First-principles data

crystal, symmetry, system, theory, result
SrSe2O5, #2, 300 K, r2SCAN meta-GGA, "lattice thermal conductivity along the a axis 1.4 W/m·K; phonon thermal conductivity along b 1.3 W/m·K; κ_L,c 1.0 W/m·K"
YB4, #127, holes, HSE06 + SOC, Seebeck coefficient α for a doping density of 1e+18/cm³ at 300 K 2 μV K⁻¹; Seebeck coefficient α for a doping density of 1e+19/cm³ at 300 K 2 μV K⁻¹; Seebeck coefficient α for a doping density of 1e+20/cm³ at 300 K 2 μV K⁻¹; Seebeck coefficient α for a doping density of 1e+21/cm³ at 300 K 2 μV K⁻¹
GeTa3(PO4)6, #146, -, HSE06 hybrid DFT, ε_∞ 3.57; RI 1.89; birefringence 0.336; reflectance R (hν < E_g) 0.095; clamped-ion polarisability 51.3 Å³ per formula unit
Cu2ZnGeTeS3, #8, -, r2SCAN meta-GGA, ε_∞ 9.70; ε_ionic 2.55; RI 3.11; birefringence 0.192; reflectance R (hν < E_g) 0.264; clamped-ion polarisability 29.1 Å³ per formula unit
ordered Mg0.75Zn0.25O, #65, 300 K, r2SCAN meta-GGA, "lattice thermal conductivity along the a axis 19 W/m·K; phonon thermal conductivity along b 17 W/m·K; κ_L,c 22 W/m·K"
Mn2FeSbO6, P21/c, at 600 K, r²SCAN+U, "lattice thermal conductivity along the a axis 1.9 W/m·K; phonon thermal conductivity along b 2.1 W/m·K; κ_L,c 2.0 W/m·K"
chalcopyrite CuBSe2, -, holes, PBEsol on HSE06 bands + SOC, "m*_DOS (all valleys, 300 K) 0.57 m0; effective DOS at 300 K 1.1 ×10¹⁹ per cm³; modeled Seebeck coefficient at a carrier concentration of 1 × 10¹⁸ cm⁻³ and 300 K 360 μV K⁻¹; modeled maximum power factor at 300 K 30 μW/(cm K²); ε_∞ 8.40; static dielectric constant 9.3"
InAlSeS2, #36, 600 K, r²SCAN+rVV10, 100 × F_cubic/F_harmonic at classical thermal displacements 25; percentage share of four-phonon interactions in the scattering of heat-conducting phonons 12; off-diagonal contribution to lattice thermal conductivity in percent 6